HSE run on InB2P2As (11-20) in P3m1, t_film = 7.0 Å finished: calculated min. direct gap = 1.380 eV
HSE run on Ga7AlP3As5 in Cm, tellurium-on-arsenic substitution (site 4 of 5), 1-in-10 replacement finished: calculated largest energy gap near the Fermi level = 1.606 eV, calculated energy separation between the highest filled and lowest empty states = 0.000 eV
GGA-PBEsol run on NbW2Ge2Si4 in I4mm finished: bulk modulus = 202 GPa
r²SCAN+SOC run on ScZrTe (101) in P4/nmm, t_film = 10.9 Å finished: average DOS within approximately ±0.2 eV of the Fermi level = 1.063 states/eV per atom
LDA run on Sc2S in P63mc, neutral Sc vacancy (site 1 of 2), 24-atom cell, Sc-rich (remark: doubtful: it includes the strain energy of another functional's geometry) finished: defect formation enthalpy ΔH_f = 2.30 eV
LDA run on AsS in C2/m finished: average DOS within approximately ±0.4 eV of the Fermi level = 0.143 states/eV per atom
HSE run on Te in Pm-3m, (001) surface, 13.0 Å film finished: average DOS within approximately ±0.2 eV of the Fermi level = 0.466 states/eV per atom
r²SCAN run on HfZrAsP in R3m, (11-20) surface, 3.7 Å film finished: average DOS within approximately ±0.2 eV of the Fermi level = 0.467 states/eV per atom
HSE run on RhIn5 in I4/mcm, lead-on-indium substitution (10-fold site), 1-in-20 replacement (remark: doubtful: it includes the strain energy of another functional's geometry) finished: energy of substitution = 0.55 eV
GGA-PBEsol run on Ca2PtAu (110) in P4/mmm, t_film = 12.4 Å finished: specific surface energy = 0.80 J/m^2
r²SCAN run on CsP2H3O6 in P-1 finished: calculated largest energy gap near the Fermi level = 6.481 eV, calculated energy separation between the highest filled and lowest empty states = 6.481 eV
GGA-PBEsol run on WRu3 (100) in I4/mmm, t_film = 9.5 Å finished: workfunction = 4.78 eV
HSE12 run on SrGaAlSe4 (101) in P4/nbm, t_film = 7.2 Å finished: E_vac − E_CBM = 3.27 eV
AM05 run on Ni5In in Cmmm (remark: doubtful: it includes the strain energy of another functional's geometry) finished: formation enthalpy = 0.02 eV/atom
HSE run on YAg5 in F-43m, In substituting for Ag (6-fold site), 1 in 20 finished: average DOS within approximately ±0.4 eV of the Fermi level = 0.403 states/eV per atom
MACE-MPA-0 (machine-learned potential) run on NbRuPt2 in P4/mmm finished: bulk modulus = 298 GPa
v2-sregTM run on Mg4Pd3 in R-3, neutral magnesium vacancy (next to 2 Mg and 6 Pd), periodic cell with 28 atoms finished: average DOS within approximately ±0.4 eV of the Fermi level = 0.402 states/eV per atom
r²SCAN run on CaMg4Pd2 in P4_2/mnm finished: a-axis lattice constant = 8.166 angstrom, c-axis length = 4.412 angstrom
r²SCAN run on KAgF3 (100) in Pnma, t_film = 6.2 Å finished: average distance from each atom to its closest neighbor = 2.161 angstrom, vertical distance between the film's topmost and bottommost nuclei = 5.014 angstrom, min. internuclear distance = 2.011 angstrom
r²SCAN+D3(BJ) run on W2MoSe4Te2 in Cm finished: directionally averaged hole effective mass (harmonic mean) = 0.951 m_e
HSE run on YRh2Sn (100) in I4/mmm, t_film = 6.7 Å (remark: doubtful) finished: average DOS within approximately ±0.2 eV of the Fermi level = 0.528 states/eV per atom
r²SCAN run on CaZnPb (10-10) in P6_3mc, t_film = 12.2 Å (remark: doubtful) finished: workfunction = 4.04 eV
HISS run on LiCrBr4 in P2/m finished: calculated energy band gap = 2.91 eV
r²SCAN run on Co2FeSi in Fm-3m, Rh substituting for Si, 1 in 8 finished: energy of substitution = 1.98 eV
r²SCAN run on Rh5Pt in P4/mmm finished: a-axis lattice constant = 2.705 angstrom, c-axis length = 11.51 angstrom, ρ_calc = 14.00 g/cm³, average distance from each atom to its closest neighbor = 2.681 angstrom, min. internuclear distance = 2.671 angstrom
HSE06+D3 run on GaAlSe3 in Cmc2_1, 2D slab, 3L finished: E_vac − E_VBM = 6.57 eV
GGA-PBEsol run on YRhZn3Cd in R3m (remark: doubtful) finished: mean high-frequency relative permittivity = 31.90, direction-averaged n(0) = 5.648
LDA run on perovskite CaMoO3 finished: average DOS within approximately ±0.4 eV of the Fermi level = 0.510 states/eV per atom
r²SCAN run on CdZn3S2Se2 in Cm, (010) surface, 7.9 Å film finished: specific surface energy = 0.43 J/m^2
HSE run on Al2Ga4P5As in P1 finished: calculated energy band gap = 2.17 eV
GGA-PBEsol run on Nb4Co3Ni5 in Amm2 finished: ρ_calc = 9.413 g/cm³, average distance from each atom to its closest neighbor = 2.476 angstrom, a-axis lattice constant = 7.726 angstrom, cell parameter along the b axis = 4.699 angstrom, c-axis length = 8.182 angstrom, average bond length from Co to its 6 closest atoms = 2.364 angstrom
GGA-PBEsol run on YZrGe in P4/nmm finished: frequency of the lowest Γ-point optical mode (negative values denote imaginary frequencies) = 97.76 cm⁻¹